Calculated properties

When BF₃ adsorbate on a bare α-Al₂O₃(0001) slab (adsorbed without dissociation, 0.73/nm²) is calculated with r²SCAN+rVV10 (remark: partly dissociated, with a bond stretched by over 18%), the surface deformation energy is 1.02 eV, the ΔE_def of the adsorbate is 2.85 eV, the adsorbate-surface interaction energy E_int at the adsorbed geometry is -5.66 eV, the E_ads,nl (nonlocal dispersion part of the adsorption energy) is -0.22 eV, the ΔE_ZPE on adsorption is 0.03 eV and the top harmonic vibrational wavenumber of the adsorbate is 1303 cm-1.

We ran r²SCAN+rVV10 on bare m-HfO₂(001) with adsorbed O₃ (adsorbed without dissociation, 0.95/nm²) (remark: the surface is metastable, as it has a lower form; at best metastable, as a reacted form is lower in r2SCAN+rVV10; a bond of the surface opens) and found that its surface deformation energy is 3.24 eV, its ΔE_def of the adsorbate is 1.12 eV, its adsorbate-surface interaction energy E_int at the adsorbed geometry is -6.24 eV, its E_ads,nl (nonlocal dispersion part of the adsorption energy) is -0.24 eV, its ΔE_ZPE on adsorption is 0.06 eV and its top harmonic vibrational wavenumber of the adsorbate is 989 cm-1.

We ran r²SCAN+rVV10 on Cl(ads) on bare MgO(100), atomic adsorption (surface coverage 0.71 /nm²) and found that its surface deformation energy is 0.24 eV, its adsorbate-surface interaction energy E_int at the adsorbed geometry is -1.75 eV, its E_ads,nl (nonlocal dispersion part of the adsorption energy) is -0.11 eV, its ΔE_ZPE on adsorption is 0.02 eV and its top harmonic vibrational wavenumber of the adsorbate is 194 cm-1.

We ran r²SCAN+rVV10 on atomic H adsorbed on GaAs(110), with one OH on each top Ga and one H on each top As (surface coverage 0.74 /nm²) (remark: the surface is metastable, as it has a lower form; at best metastable, as a reacted form is lower in r2SCAN+rVV10; a bond of the surface opens) and found that its surface deformation energy is 1.89 eV, its adsorbate-surface interaction energy E_int at the adsorbed geometry is -2.68 eV, its E_ads,nl (nonlocal dispersion part of the adsorption energy) is -0.02 eV, its ΔE_ZPE on adsorption is 0.19 eV and its top harmonic vibrational wavenumber of the adsorbate is 2214 cm-1.